Computed values

LAK on r2SCAN geometries predicts that a Zn atom (bonded to 4 O; 2.67 Å from the defect) at interstitial H (charge -1; as a hydroxyl; nearest metals Zn at 2.7 Å, In at 2.8 Å, In at 2.8 Å, In at 2.8 Å and Zn at 2.9 Å) in In-Ga-Zn oxide (amorphous, 5:1:3 metal atomic ratio) (remark: such values missed their lab check; a learned potential made the glass; it may ionize in a larger cell; metals trap two of the electrons, and in HSE06 such forms are almost never as stable as charge +1; includes a lasting rearrangement of the glass; the sign means little, as η is near 1) has a ⁶⁷Zn NQCC (C_Q) of 16.7 MHz.

r2SCAN gives a Zn atom (bonded to 4 O; 3.27 Å from the defect) at an O vacancy (charge 0; the missing O was bonded to 1 In, 1 Ga and 1 Zn; nearest metals Ga at 1.4 Å, In at 1.8 Å, Zn at 2.4 Å, Zn at 3.2 Å and Zn at 3.3 Å) in In-Ga-Zn oxide (amorphous, 1:1:2 metal atomic ratio) (remark: such values missed their lab check; a learned potential made the glass) a ⁶⁷Zn NQCC (C_Q) of -17.7 MHz and an asymmetry parameter η of the electric field gradient tensor of 0.50.

LAK on r2SCAN geometries predicts that a Zn atom (with a share of the trapped electrons; neighbours O at 1.90, 2.03 and 2.14 Å; nearest metal In at 2.45 Å; 2.64 Å from the defect) at interstitial H (charge -1; as a hydroxyl; nearest metals Ga at 2.5 Å, Zn at 2.6 Å, Zn at 2.6 Å, In at 2.6 Å and Zn at 2.7 Å) in In-Ga-Zn oxide (amorphous, 1:1:4 metal atomic ratio) (remark: such values missed their lab check; a learned potential made the glass; it may ionize in a larger cell; metals trap two of the electrons, and in HSE06 such forms are almost never as stable as charge +1) has a ⁶⁷Zn NQCC (C_Q) of -31.2 MHz and an asymmetry parameter η of the electric field gradient tensor of 0.65.

LAK on r2SCAN geometries predicts that a Zn atom (bonded to 4 O; 1.88 Å from the defect) at an O vacancy (charge +2; the missing O was bonded to 1 In and 3 Zn; nearest metals Zn at 1.9 Å, In at 2.6 Å, Zn at 2.7 Å, Zn at 2.7 Å and Zn at 3.1 Å) in a-In-Zn-O (cation ratio In:Zn = 1:3) (remark: such values missed their lab check; a learned potential made the glass; the sign means little, as η is near 1) has a ⁶⁷Zn NQCC (C_Q) of 12.2 MHz.

HSE06 on r2SCAN geometries predicts that a Zn atom (bonded to 4 O at 1.91 to 2.05 Å) in amorphous In-Ga-Zn oxide (In:Ga:Zn = 3:1:2) (defect-free, quenched sample 4) (remark: such values missed their lab check; a learned potential made the glass) has a ⁶⁷Zn NQCC (C_Q) of -18.8 MHz.

LAK on r2SCAN geometries gives a Zn atom (bonded to 4 O; 2.87 Å from the defect) at an O vacancy holding two H (charge 0; as two H on metals; the missing O was bonded to 2 In, 1 Ga and 1 Zn; nearest metals Ga at 1.7 Å, Zn at 2.0 Å, In at 2.2 Å, In at 2.6 Å and Zn at 3.3 Å) in InGaZnO4 (amorphous, quench rate = 3 K/ps) (remark: such values missed their lab check; a learned potential made the glass) a ⁶⁷Zn NQCC (C_Q) of 17.7 MHz.

r2SCAN gives a Zn atom (bonded to 4 O; 2.04 Å from the defect) at an O vacancy (charge +2; the missing O was bonded to 4 Zn; nearest metals Zn at 1.9 Å, Zn at 2.0 Å, Zn at 2.1 Å, Zn at 2.5 Å and Zn at 2.9 Å) in a-In-Zn-O (cation ratio In:Zn = 1:5) (remark: such values missed their lab check; a learned potential made the glass) a ⁶⁷Zn NQCC (C_Q) of 49.4 MHz and an asymmetry parameter η of the electric field gradient tensor of 0.50.

HSE06 on r2SCAN geometries gives a Zn atom (bonded to 4 O; 4.00 Å from the defect) at an O vacancy holding one H (charge +1; as H on metal; the missing O was bonded to 1 Ga and 3 Zn; nearest metals Zn at 1.5 Å, Zn at 2.1 Å, Zn at 2.1 Å, Ga at 2.4 Å and Zn at 3.4 Å) in a-Ga-Zn-O (cation ratio Ga:Zn = 1:5) (remark: such values missed their lab check; a learned potential made the glass) a ⁶⁷Zn NQCC (C_Q) of 30.7 MHz.